* HfO$_{6}$RhSr$_{2}$ [Fm$\bar{3}$m]: DFT-r2SCAN electric field gradient V$_{zz}$ at Sr 0.00 ×10²¹ V/m², electric field gradient V$_{zz}$ at Rh 0.00 ×10²¹ V/m², electric field gradient V$_{zz}$ at Hf 0.00 ×10²¹ V/m², electric field gradient V$_{zz}$ at O 6.69 ×10²¹ V/m², EFG asymmetry parameter η at the O site 0.00, O NQCC (absolute value) 4.14 MHz